r2SCAN run on Mo5B6 (space group Cmmm) finished: density of states within about 0.4 eV of the Fermi level = 0.370 states/eV per atom
PBEsol run on Ti7C3N4 (space group I4mm), at 4.5 GPa finished: density of states within about 0.4 eV of the Fermi level = 0.311 states/eV per atom
r²SCAN+rVV10 run on Nb2S3Se (space group Pm) (remark: doubtful) finished: density of states within about 0.4 eV of the Fermi level = 0.634 states/eV per atom
rev-vdW-DF2 run on GeInGa3Te7 (space group P3m1), in the GeBiGa3Te7 lattice finished: density of states within about 0.4 eV of the Fermi level = 0.418 states/eV per atom
LDA run on Ti3HfSi8 (space group Amm2), -3% biaxial strain parallel to (100) finished: density of states within about 0.4 eV of the Fermi level = 0.266 states/eV per atom
LDA run on AlBP2 (space group C2/m), uniaxial strain ε = -1% along [010] finished: density of states within about 0.4 eV of the Fermi level = 0.089 states/eV per atom
r2SCAN run on FeZn13 (space group C2/m), +1% biaxial strain in the (001) plane finished: density of states within about 0.4 eV of the Fermi level = 0.283 states/eV per atom
LDA run on VTaN2 (space group P3m1), uniaxial strain ε = -2% along [0001] finished: density of states within about 0.4 eV of the Fermi level = 0.561 states/eV per atom